Simulation summary

| Crystal | Symmetry | Case | Method | Remark | Result |
|---|---|---|---|---|---|
| NH₂/H-terminated AlN(101̄0) (one NH₂ on each surface Al, one H on each surface N) | - | band of the wag of NH2 bonded to Al (the lower in wavenumber of 2 such; one mode per cell) at the reacting site after the step N-H* + HfCl4 → N-HfCl3* + HCl, 0.9 nm² cell | HSE06-D3(BJ) | the product may have lower forms; less sure, as it couples to atoms that were held | harmonic vibrational wavenumber ν̃ 622 cm-1 |
| CHC(O)CHCC adsorbed on the Al/Ru-terminated RuAl(110) surface | - | - | rev-vdW-DF2 | - | d(C–O) in the adsorbate 1.39 angstrom |
| amorphous mixed oxide of indium, gallium and zinc in the atomic proportions 1:4:1 | - | O atom (bonded to 1 In and 2 Ga at 1.83 to 2.25 Å), defect-free, quenched sample 4 | r²SCAN | such values missed their lab check; a learned potential made the glass | electric quadrupole coupling constant C_Q of the O-17 nucleus 4.06 MHz; asymmetry parameter of the nuclear quadrupole interaction 0.70 |
| amorphous SiO₂ slab bearing 4.1 OH per square nanometer of surface | - | band of the Si-O stretch of OH bonded to Si (mixed with the motion of the slab's own bonds; the lower in wavenumber of 2 such; one mode per cell) at the reacting site after the step O-H* + O-HfI3* → (O)2HfI2* + HI (earlier: HfI4 binds at O-H and loses I as HI), 1.5 nm² cell | GGA-PBEsol | not checked against measurements; one small patch, and a learned potential made the glass; the product may have lower forms; rough, from few k-points | per-cell infrared absorption intensity summed over x and y in the surface plane 190 km/mol |
| 4H-carborundum | - | Y_Si center, 4H polytype, quasi-cubic (k) Si site, neutral, 1 unpaired electron, 1e20 defects/cm³, 300 K, relaxation-time approximation | r²SCAN + T-matrix and Boltzmann transport | this method missed its lab check; leaves out scattering by the defect's spin or reorientation; rough, as its electronic state depends on the k-points | cut-off frequency below which phonon modes account for 50% of the lattice heat conduction 3.9 THz; phonon MFP Λ at κ_cum/κL = 50% 180 nm |
| Ga₂O₃ in the amorphous state | - | nearest metal to an H on metal at an O vacancy holding one H (charge -1; with two electrons trapped on metals) | LAK ΔSCF on r²SCAN geometries | not checked against measurements; a learned potential made the glass; some sites aren't minima in HSE06; some sites include a lasting rearrangement of the glass | 1-standard-deviation spread of the Ga 2p XPS chemical shift over the 24 sites at which that atom is gallium 0.30 eV |
| individual In atom on an uncovered NiAl(110) substrate | - | - | rev-vdW-DF2 | the same calculation in r2SCAN+rVV10 missed its lab check on barriers | Ea for hopping along the fast-diffusion direction 0.015 eV; Ea for hopping along the second-fastest diffusion direction 0.312 eV |
| cadmium(II) telluride | F4̄3m, #216 | in uniaxial strain normal to (100), lateral lattice held | r²SCAN | - | length of the most stretched Cd–Te bond at 0% tensile strain 2.838 angstrom; length of the most stretched Cd–Te bond at 1.2% tensile strain 2.849 angstrom; length of the most stretched Cd–Te bond at 3% tensile strain 2.866 angstrom; length of the most stretched Cd–Te bond at 6% tensile strain 2.896 angstrom; length of the most stretched Cd–Te bond at 9% tensile strain 2.925 angstrom; length of the most stretched Cd–Te bond at 12% tensile strain 2.956 angstrom |
| otherwise uncovered (110) surface of InP | - | reaction SH* → S* + H* (decomposition of an adsorbed fragment; the group's H moves to a surface P atom that is three or more bonds from its site, and its S atom bonds to a surface In atom that is two bonds from its site) at two bonded surface atoms (In-SH and P-H), 1.47 nm² cell | RPBE//r²SCAN+rVV10 | not checked against measurements | energy of reaction 0.54 eV; ΔE_rxn, product at the best site found 0.47 eV |
| Nb-doped MgZnO₂ (Pmc2₁), 6.25% Nb_Zn, 1.3×10²¹ cm⁻³ | - | ordered alloy, periodic array of neutral dopants, at the undoped r2SCAN lattice | r²SCAN | not checked against measurements | mean lattice strain Δa/a on cell relaxation 0.407 %; a-axis strain for a fully relaxed cell 0.727 %; linear strain along b after variable-cell relaxation 0.906 %; c-axis strain εc for an unconstrained cell -0.412 %; dopant lattice expansion coefficient β = (Δa/a)/N 3.08 Å^3; calculated lattice-strain contribution to the doping-induced band gap change -0.025 eV |
| zinc(II) oxide | - | Ag_Zn-Si_Zn associate, charge +2, C1 symmetry, local vibrational mode: the 3rd highest of 4 | r²SCAN | - | KE(defect Si)/KE(mode) 0.44; highest single-atom kinetic energy fraction of the mode among 3 O neighbors at 1.67 Å from the defect Si atom 0.31; fraction of the mode's kinetic energy on an O atom 1.67 Å from the defect's Si (2nd largest fraction among 3 such atoms) 0.19; KE(O)/KE(mode) for O at 1.67 Å from defect Si (3rd highest ratio of 3 such atoms) 0.03; tilt of the defect Si atom's oscillation direction away from the c-axis 25 deg |
| (110) face of bare tantalum | - | ordered monolayer of the alkyne C14H26 (R-C≡CH → RCC* + ½ H2, R = dodecyl), 3.72 molecules per nm², 2 per cell | r²SCAN+rVV10 on rev-vdW-DF2 geometries | not checked against measurements | energy of reaction per attached molecule starting from the unfunctionalised substrate and the gas (negative if downhill) -5.39 eV; substrate workfunction (WF) before SAM deposition 5.01 eV |
| unsupported 8-cation-layer (101) slab cleaved from ferroelectric o-HfO₂ (Pca21) | - | polar axis c, with 1 × (F⁻ added on the positive face and H⁺ added on the negative face) per 36 Å² cell | r²SCAN+rVV10 | not checked against measurements; the bare film is only metastable | reaction energy relative to the bare film per pair of charges added to the surfaces, with uptake of HF (negative if favorable) -4.154 eV |
| clean (111) surface of aluminum | - | surface Al atom (bonded to 9 Al, and to C of the adsorbate; level with the adsorbate-free surface's top heavy atom) beside the adsorbed product of the step CCTBA → CO* + C11H10Co2O5* (CCTBA dissociates at its Co-C bond), coverage 0.91 per nm² | r²SCAN on r²SCAN+rVV10 geometries | the product may have lower forms | Bader atomic charge q(Al) in the electronic ground state 0.62 e; Bader charge on Al in the core-hole state, including the charge of the hole -0.72 e |
| the reaction Rh(CH2CHCHCH2)(Cp)* + O* → Rh(CH2CHCHCH2)* + cyclo[CH(O)CHCHCHCH]* on Rh(111) precovered with 10.2 O per nm² | - | 1.57 nm² cell | harmonic transition-state theory on optB88-vdW//rev-vdW-DF2 | the same calculation in rev-vdW-DF2 missed its lab check on clean surfaces' barriers; an adsorbate's ring lies on the surface, and has nearly left its metal; the barrier may be too high, as the path starts above the reactants' lowest state; the barrier may be too low, as DFT didn't follow the whole path; DFT didn't follow the whole path; may be too fast, as any rise to the separated fragments isn't counted | lg(kf/s⁻¹) at 200 °C, site-normalised, unit coverages -5.7; lg(kf/s⁻¹) at 300 °C, site-normalised, unit coverages -2.3; lg(kf/s⁻¹) at 400 °C, site-normalised, unit coverages 0.0 |
| (100) nickel monosilicide surface | Pnma, #62 | MnP-type structure, axes b < a < c, 15.3 Å slab, with a stepped cut in a cell of 6.49 × 6.49 Å at 118°, on one of the slab's two faces, for the outermost Si atom | r²SCAN | may depend on the slab's thickness | Bader charge 0.24 e; shortest silicon-nickel distance 2.175 angstrom |
| amorphous mixed oxide of indium, gallium and zinc in the atomic proportions 2:1:3 | - | Zn atom (bonded to 5 O; 3.04 Å from the defect) at interstitial H (charge -1; as H on metal; nearest metals Zn at 1.7 Å, Zn at 1.7 Å, Zn at 2.6 Å, Zn at 2.7 Å and Zn at 3.0 Å) | r²SCAN | not checked against measurements; a learned potential made the glass; usually not the lowest form at this charge; includes a lasting rearrangement of the glass; without the cell's charged background, about 0.2 eV higher per unit of positive charge; with the core hole its sign may differ | initial-state ΔBE(Zn 1s) vs. the Zn mean in the defect-free film 0.04 eV; change in the atom's initial-state Zn 1s binding energy on introducing the defect -0.08 eV |
| HfF₄ (100) surface | - | reaction Hf* + 4 F* + 3 Hacnac(g) → Hf vacancy + HfF(acnac)3(g) + 3 HF(g) (acnac = 4-iminopent-2-en-2-olate) at a top Hf atom (originally bonded to 6 F), 1.52 nm² cell | ωB97M-V//r²SCAN+rVV10 | r2SCAN+rVV10 missed its lab check on which materials etch | overall reaction energy per atom removed 3.73 eV |
| a regular Si-Si bond near the interface of SiO2 on Si(001) under 1.5% biaxial compression | - | 1.5 Å into the Si from interface 1, at a site bonded to 1 O + 3 Si | HSE | one site in one model | shortest distance across the site, Si-Si (charge state +2) 3.05 Å |
| MgZnSe₂ | P4̄m2, #115 | Pb_Mg center, an ordered alloy | HSE | - | ZPL (e⁻ capture at q = +1) 1.72 eV; reorganisation energy λ for electron capture by a centre of charge +1 0.35 eV; average vibrational quantum for electron capture by a centre of charge +1 25 meV; lower bound on the Huang–Rhys factor S for electron capture in charge state +1 14.4; classical electron capture barrier for charge state +1 1.32 eV; photoluminescence peak energy for radiative recombination of a conduction-band electron with the defect in charge state +1 1.36 eV |
| InAlP₂ | P4̄m2, #115 | Rh_Al center | DD-RSH-CAM | a lower state may be missing | ZPL (e⁻ capture at q = +1) 1.90 eV; reorganisation energy λ for electron capture by a centre of charge +1 0.28 eV; average vibrational quantum for electron capture by a centre of charge +1 29 meV; lower bound on the Huang–Rhys factor S for electron capture in charge state +1 9.4; classical electron capture barrier for charge state +1 2.39 eV; photoluminescence peak energy for radiative recombination of a conduction-band electron with the defect in charge state +1 1.62 eV |
| cadmium(II) sulfide | F4̄3m, #216 | in shear on (111) along [11-2], other stresses relaxed | GGA-PBEsol | - | true (Cauchy) shear stress when sheared by 21% 1.65 GPa; true (Cauchy) shear stress when sheared by 24.5% 1.78 GPa; true (Cauchy) shear stress when sheared by 28% 1.89 GPa; true (Cauchy) shear stress when sheared by 31.5% 1.99 GPa; true (Cauchy) shear stress when sheared by 35% 2.09 GPa; true (Cauchy) shear stress when sheared by 38.5% 2.17 GPa |
| cadmium(II) selenide | F4̄3m, #216 | - | r²SCAN | - | net Bader charge of Cd on the site with 4 Se nearest neighbors 0.80 e; net Bader charge of Se on the site with 4 Cd nearest neighbors -0.80 e |
| H-terminated Si(110) (one H per surface Si atom) | - | one impact of a neutral 25 eV Ar atom, incident along the normal, aimed at a point 0.1 Å from the highest Si atom, on a line that passes 0.91 Å from H 1.2 Å above the top and 0.10 Å from Si at the top, slab at 0 K | r²SCAN molecular dynamics | not checked against measurements; one trajectory, not a mean | number of bonds of the slab remaining broken among retained atoms, after relaxation 7; number of new slab bonds among the atoms that stay, after relaxing 8 |